DFT results

* K2Tl2P2S6 (C2/m): r²SCAN+rVV10 electron effective mass for density of states calculations 1.4 mₑ, conduction band effective density of states N$_{c}$ at 300 K 4.2e+19 per cm³, gap to the next-higher conduction band 0.10 eV, effective mass of holes 1.2 mₑ, valence-band density-of-states effective mass 2.7 mₑ, valence band effective density of states N$_{v}$ at 300 K 1.1e+20 per cm³